{"compound": "anatase TiO2 with 1 Dy for Ti and 1 Ta for Ti in 16 formula units", "system": "lowest arrangement found, stress-free, space group P1, the ideal anatase cell's axes a ≤ b, single domain at 0 K and fixed strain", "method": "r²SCAN+rVV10 with PBEsol's Born charges and ε∞", "remark": "this method missed its lab check; the cell is polar, so this may be a frozen ferroelectric's response", "lowest principal static dielectric constant": 25.7, "principal static dielectric constant ε2 (ε1 ≤ ε2 ≤ ε3)": 53.6, "static dielectric constant κ along the highest-permittivity principal axis": 61.8}
{"compound": "the gas-phase protolysis Si(CH3)4 + PH3 → CH3Si(CH3)2PH2 + CH4", "method": "PW6B95-D3(BJ)//ωB97X-D3(BJ)", "enthalpy of reaction at 298 K [kJ/mol]": -25.7}
{"compound": "cuprite (Cu2O)", "system": "H–vacancy complex (H_{i}–V_{O}), most stable geometry for each charge state", "method": "DD-r²SCAN", "remark": "not checked against measurements", "relaxation volume ΔV_rel of the -1 charge state, Fermi energy at the valence band edge [Å3]": -16.9, "ΔV_rel (q = -1, EF = EC) [Å3]": -20.2, "(dE_f/dε_∥)_min over orientations, (001) biaxial strain, tension positive, q = -1, EF = E_VBM [meV/%]": 20, "maximum dE_f/dε over defect orientations for biaxial tensile strain in the (001) plane, q = -1, EF at the VBM [meV/%]": 60, "lowest slope of formation energy vs. tensile strain among defect orientations, uniaxial stress along [110], charge -1, Fermi level at the valence band maximum [meV/%]": 4, "upper limit over orientations of the formation energy vs. tensile strain slope, uniaxial stress along [110], charge -1, Fermi energy at the valence band edge [meV/%]": 29}
{"compound": "zinc blende CdTe", "space_group": "F-43m", "system": "substitutional F impurity at the Te site, charge +1, atom: Cd with 1 F at 2.22 Å and 3 Te at 2.82 to 2.89 Å, 2.2 Å from the defect", "method": "r²SCAN ΔSCF", "remark": "such values missed their lab check, which had only other elements", "Cd 3d core-level binding energy shift from the defect-free crystal [eV]": 0.29, "initial-state term of ΔEB(Cd 3d) (defective minus perfect crystal) [eV]": 0.06, "ΔEB(Cd 3d) due to final-state effects (vs. the pristine host) [eV]": 0.23}
{"compound": "F/Al(111) at a coverage of 14.5 atoms/nm²", "system": "recoil ejection of AlF from the surface, kick along the outward normal to the group AlF as a whole, which has 1 Al-Al and 4 Al-F bonds to the surface and whose Al lies 1.46 Å below the highest atom, 0.83 nm² cell at 0 K, one trajectory after a recoil of 8.315 eV, the departing fragment being the kicked atoms with any ligands that hung on them, less any that have broken away", "method": "r²SCAN molecular dynamics", "maximum restoring force on the departing fragment [eV/Å]": 5.91, "rise of the departing fragment at the peak restoring force [Å]": 0.75}
{"compound": "zinc-blende BP", "space_group": "F-43m", "system": "interstitial As, charge +1, no free-carrier scattering, 1e20 defects/cm³, 300 K, relaxation-time approximation", "method": "PBEsol (partly with r²SCAN force constants) + T-matrix and Boltzmann transport", "remark": "the same calculation in r2SCAN missed its lab check on dopants that give free carriers; from a small supercell, whose images affect the defect strongly", "frequency at which the cumulative κL reaches 50% of its total [THz]": 2.8, "phonon MFP at 50% thermal conductivity accumulation [nm]": 150}
{"compound": "amorphous In-Ga-Zn-O (In:Ga:Zn = 5:1:6)", "system": "O atom (bonded to 3 In and 1 Zn; 3.84 Å from the defect) at an O vacancy with one H 3.3 Å away (charge -1; as H on metal; the missing O was bonded to 2 In and 2 Zn; the metals nearest to the vacant site are In at 1.6 Å, Zn at 1.8 Å, Zn at 2.0 Å, Zn at 2.3 Å and Zn at 3.6 Å)", "method": "r2SCAN", "remark": "such values missed their lab check; a learned potential made the glass; it may ionize in a larger cell; metals trap two of the electrons, and in HSE06 such forms are almost never as stable as charge +1", "¹⁷O quadrupolar coupling constant C_Q [MHz]": 2.02, "electric field gradient asymmetry parameter": 0.12}
{"compound": "monoclinic P21/c HfO2 with 6.25% cation-site Gd doping and 1.56% of O sites vacant for charge compensation", "system": "polar-phase (111) in-plane lattice, ε∥ = +2%, this phase in its lowest-energy epitaxial orientation, single quasirandom Hf30Gd2O63 supercell", "method": "HSE06 on r²SCAN+rVV10 geometries", "remark": "not checked against measurements", "energy difference from the polar Pca2_1 film, E − E_film(Pca2_1) [meV per formula unit]": 11.0}
{"compound": "Si(110)–SiO2 interface", "system": "O atom (bonded to 2 Si at 1.60 to 1.72 Å with an angle of 138°; 3.4 Å from the defect's centre; 0.1 Å into the amorphous SiO2 from the interface) at interstitial H (charge -1; 2.6 Å into the Si from the interface) in a stack", "method": "r²SCAN ΔSCF on HSE06 geometries", "remark": "atoms' shifts narrowly missed their lab check; one small model of the interface", "O 1s BE shift (reference: mean peak position inside the amorphous SiO2, defect absent) [eV]": -2.27}
{"compound": "reaction Ru(acac)2(CO)2* + O* → Ru(CH3C(O)CHC(CH2)O)(acac)(CO)2* + OH* on Ru(10-15) precovered with 5.9 O per nm²", "system": "1.69 nm² cell, acac: acetylacetonate", "method": "rev-vdW-DF2", "remark": "this method missed its lab check on clean surfaces' barriers; the layer rearranges into a higher form than its reference, and a lower one may exist; the search may have missed a lower arrangement of the layer; the clean surface's cell may differ in width", "transition-state energy relative to that on the clean surface, both referenced to the gas phase [eV]": 2.34}
{"compound": "F diffusion along the Σ3 (112)[1-10] symmetric tilt grain boundary in fcc Ir", "method": "r2SCAN", "remark": "this method missed its lab check", "substitutional fluorine energy relative to the most stable fluorine state there [eV]": 0.00, "E(F_Ir + V_Ir pair) − E(most stable F state there) [eV]": 1.16, "energy of F in the interstitial position above its ground-state configuration there [eV]": 1.18}
{"compound": "Nb", "space_group": "Im-3m", "system": "Sc migration by the vacancy mechanism, on Nb's site, paired with a vacancy of Nb", "method": "r2SCAN", "remark": "this method missed its lab check on differences between solutes", "intrinsic diffusion activation energy (equilibrium vacancies) [eV]": 2.96, "activation energy of diffusion at a fixed vacancy concentration [eV]": 0.17}
{"compound": "bare AlN(10-10)", "system": "etch step SF4(g) → 2 F (each on 1 Al) + SF2 (on 1 N), with the surface's Al-N formed, and Al-N parted (SF4 breaking its S-F bond), 0.93 nm² cell", "method": "r²SCAN+rVV10", "remark": "crowded by its periodic images; charges from the smooth valence density", "net charge of the gas-derived atoms from Bader analysis of the adsorbed product state [e]": -0.68}
{"compound": "the aqueous oxidation of the Si-Si bond of SiH3-SiH3 (a cluster model of silicon) by HO2⁻", "system": "6 further explicit waters, etchant at 1 mol/L, multistep oxidation", "method": "B3LYP-D4/C-PCM", "remark": "this method missed its lab check", "rise in G at 25 °C evaluated between the same two points as the ωB97M-V barrier [kJ/mol]": 66.8}
{"compound": "baddeleyite (ZrO2)", "system": "substitutional Tc impurity at the Zr site, net spin moment: 2 μB for charge -3, 1 μB for charge -4, metastable defect configuration for charge -3", "method": "HSE06", "remark": "one charge is never the lowest (negative U)", "E(3−/4−) - E_VBM [eV]": 4.85, "E_CBM - E(3−/4−) [eV]": 0.44}
{"compound": "α-cristobalite SiO2(101) with 4.9 single silanols per nm²", "system": "reaction O-Ni(iPr-amd)* + H2S → O-Ni(SH)* + HiPr-amd (co-reactant's ligand exchange; following O-H* + Ni(iPr-amd)2 → O-Ni(iPr-amd)* + HiPr-amd; the grafted Ni is bonded to one O and one OH of the surface; iPr-amd = N,N'-diisopropylacetamidinato), 1.63 nm² cell", "method": "r²SCAN+rVV10", "remark": "this method missed its lab check on barriers; a lower path may exist; a spin crossing wasn't calculated; the reference surface isn't in its lowest form; the reference surface relaxed to a lower form", "activation energy from the adsorbed state [eV]": 0.87, "apparent activation energy (TS relative to the separated reactants) [eV]": 0.21, "activation energy of the reverse reaction starting from the adsorbed products [eV]": 0.98, "overall kinetic barrier for reaction and desorption (largest cumulative climb between any state and a later one) [eV]": 1.15}
{"compound": "the aqueous cleavage of the Si-O bond of SiF3-OH by water (helped by H3PO4)", "system": "3 further explicit waters, etchant at 1 mol/L, associative path", "method": "ωB97M-V/C-PCM//B3LYP-D4", "remark": "this method missed its lab check; in ωB97M-V/SMD it lies below a neighboring minimum, so is no barrier from that side; a structure keeps a stray imaginary mode", "ΔG(TS3, H transfer) vs. separated reactants at 25 °C [kJ/mol]": 20.3}
{"compound": "HBr/Y2O3(111) (bixbyite phase, coverage 9.3 nm⁻², clean starting surface)", "system": "A = 1.94 nm² per surface cell", "method": "HSE06//r²SCAN+rVV10", "remark": "a rebuilt layer, which a real surface needn't reach", "E_vac(modified) − E_vac(unmodified), each relative to the potential deep in the slab [eV]": 1.36}
{"compound": "NH2O⁻-mediated Si–Ge bond scission in the SiGe model cluster Si(GeH3)3-GeH3 in water", "system": "3 additional explicit H₂O, etchant at 1 mol L⁻¹, associative reaction path", "method": "ωB97M-V/C-PCM//B3LYP-D4", "remark": "this method missed its lab check; ωB97M-V's barriers for Ge and SiGe are far above those from measured etch rates", "overall free-energy barrier ΔG‡ (25 °C, largest climb from the reactants or any earlier minimum) [kJ/mol]": 60.6, "log10 of the Eyring rate constant per bond (s⁻¹) at 25 °C and 1 M etchant": 2.2}
{"compound": "substitutional N on an O site with added F near the amorphous SiO2/amorphous InGaZnO4 interface", "system": "6.5 Å deep in a-InGaZnO4, measured from interface 1", "method": "HSE06", "remark": "one site in one model; its depth differs with its charge; this method missed its lab check", "isotropic 14N hyperfine parameter at the most spin-polarized atom in charge state +1 [MHz]": 35.7}
{"compound": "amorphous HfO2 film with TiN(001) top and bottom electrodes", "system": "Hf atom (bonded to 2 N at 2.01 to 2.15 Å and 4 O at 2.08 to 2.25 Å; bonded to the added N; 2.2 Å into the amorphous HfO2 from the electrode's outer plane) at N on O's site (2.4 Å into the amorphous HfO2 from the electrode's outer plane) in a stack", "method": "LAK ΔSCF on r²SCAN geometries", "remark": "atoms' shifts narrowly missed their lab check; one small model of the interface; the stack has a lower, rebuilt form; includes a wider rearrangement of the stack; without the defect, a final state screened by an electron from the metal, up to 1 eV under the poorly screened one; a final state screened by an electron from the metal, up to 1 eV under the poorly screened one; the frozen core made Hf's shifts 21% too large in test molecules", "Hf 4f BE shift vs. the same atom without the defect [eV]": -1.68}
{"compound": "(100)-oriented Si0.5Ge0.5 in the 2×1 dimer reconstruction with one chemisorbed H at every dimer atom", "system": "surface Si atom (bonded to H, Si and Ge, and to S of the adsorbate; 0.1 Å above the adsorbate-free surface's top heavy atom) beside adsorbed atomic S, surface coverage 0.82 nm⁻²", "method": "HSE06 ΔSCF on r²SCAN+rVV10 geometries", "remark": "its lab check passed, but had no case like this; one random arrangement of the alloy; a bond of the surface opens", "Si 2p3/2 binding energy (referenced to the vacuum level of the adsorbate-free surface, calibrated to one measured line) [eV]": 104.70, "XPS chemical shift of Si 2p3/2 from the substrate component [eV]": 0.70}
{"compound": "B3 AlP", "system": "Ni in an interstitial position, 1 × 10²⁰ neutral defects per cubic centimeter", "method": "PBEsol (partly with r²SCAN force constants) + T-matrix and Boltzmann transport", "remark": "the same calculation in r2SCAN missed its lab check", "decrease in the lattice contribution to the thermal conductivity at 300 K [%]": 47, "additional thermal resistivity at 300 K [m K/kW]": 11}
{"compound": "BN", "space_group": "F-43m", "system": "H–O complex (H_{i}–O_{N}), charge 0, C3v symmetry, local vibrational mode: the highest of 2, mainly a stretch of B-H", "method": "PBEsol at r²SCAN's lattice", "wave number within the harmonic approximation [cm-1]": 2925}